Simulation summary

Formula  Space group  Case  Theory  Remark  Result
cobalt pyrophosphate (Co2P2O7)  C2/m  (110) surface plane, 10.0 Å thick layer  HSE12  doubtful: it includes the strain energy of another functional's geometry  surface formation energy 0.38 J m⁻²
monoclinic zinc tungstate  -  silicon substitutional on oxygen (3-fold site), 1 out of 16  HISS  -  computed largest energy gap near the Fermi level 2.481 eV; computed energy gap between occupied and unoccupied states 2.481 eV
ZrNb2Ti3Ge2Si  Amm2  -  PBEsol  -  heat of formation -0.73 eV/atom
IrPtCuAl  F-43m  palladium substitutional on platinum, 1 out of 8  r²SCAN+rVV10  -  ΔE_sub 0.18 eV
Zr2PtS6  P-3m1  Bi substituting for Pt, 1 in 4  r²SCAN+D3(BJ)  -  a-axis length 3.646 angstrom; c-axis lattice parameter 17.16 angstrom; doped-site bond distance d_avg, averaged over the 6 nearest neighbours 2.690 angstrom; relative change in volume per atom 3.210 %
Ta6W5Co  Immm  -  PBEsol  -  electronic density of states near the Fermi level (within about 0.4 eV) 0.643 states/eV per atom; polycrystalline shear modulus in the Voigt-Reuss-Hill approximation 105.9 GPa; Young's modulus (Voigt–Reuss–Hill average) 279.5 GPa; frequency of the highest optical mode at Γ in the computed cell 206.6 cm-1; polycrystalline Poisson's ratio ν (Hill average) 0.319; longitudinal sound speed in the polycrystalline material 4.746 km/s
Sr2Pt4PdGa3  P-4m2  neutral strontium vacancy defect, 30-atom host supercell  HSEsol  -  electronic density of states near the Fermi level (within about 0.4 eV) 0.306 states/eV per atom
Ga2AlAs3  I-4m2  -  HSE06  -  computed band gap 1.78 eV
NbPtAu(001) slab  Cmcm  11.6 Å thick layer  PBEsol  -  electronic density of states near the Fermi level (within about 0.2 eV) 0.875 states/eV per atom
TaW3Co6  P1  -  HSE06  -  computed band gap 0.00 eV
CuInSn2  P4/mmm  neutral antisite tin on the copper sublattice, 32-atom host supercell  HSE06  -  electronic density of states near the Fermi level (within about 0.4 eV) 0.393 states/eV per atom
Pt5PdSe12  C2/m  neutral platinum vacancy defect (site 2 of 3), 36-atom supercell, referenced to the pure elements  r²SCAN+D3(BJ)  -  formation energy E_f 3.18 eV
V3W2Mo3(100) slab  Immm  7.7 Å thick layer  r2SCAN  -  surface formation energy 3.55 J m⁻²
Ti3Cu3S8  R-3m  -  PET-MAD-S 1.6 (machine-learned potential)  -  heat of formation -1.12 eV/atom
La5Ag2Sn  I4/mcm  neutral lanthanum vacancy defect (14-fold site), 32-atom host supercell  HSE06  -  electronic density of states near the Fermi level (within about 0.4 eV) 0.987 states/eV per atom
La3ZnIn2  P4/mmm  (110) surface, 8.0 Å film  HSE06  -  work function φ 3.23 eV
La3Ni3Ge2  Cmcm  -  r²SCAN+rVV10  -  electronic density of states near the Fermi level (within about 0.4 eV) 0.749 states/eV per atom
BeAgVO4  I-4  neutral beryllium interstitial, 35-atom supercell, referenced to the pure elements  r2SCAN  -  formation energy E_f -0.59 eV
Mg4AlSn  P4/mmm  mercury substitutional on aluminum, 1 out of 4  r2SCAN  -  electronic density of states near the Fermi level (within about 0.4 eV) 0.312 states/eV per atom
Ag2Al2SSe3  C2  phosphorus substitutional on sulfur, 1 out of 4  SCAN+rVV10  -  total spin magnetic moment of the cell 1 μB; largest atomic spin magnetic moment 0.236 μB
MgPt2Zn2Ga2  R-3m  (11-20) surface, 8.6 Å film  HSE06  -  computed band gap 0.00 eV
Sc5Ir4In  P4/mmm  -  vdW-DF2  doubtful: it includes the strain energy of another functional's geometry  heat of formation -0.96 eV/atom
MgCdZn2O4  Cmmm  chlorine substitutional on oxygen (next to 2 Cd, 2 Mg and 2 Zn), 1 out of 16  r²SCAN+D4  -  computed largest energy gap near the Fermi level 1.304 eV; computed energy gap between occupied and unoccupied states 0.000 eV
Rb4CuAu3O8  Cm  -  HSE06  -  energy relative to the composition-weighted average of RbCuO2 and RbAuO2 in their Cmcm forms 5.115 meV/atom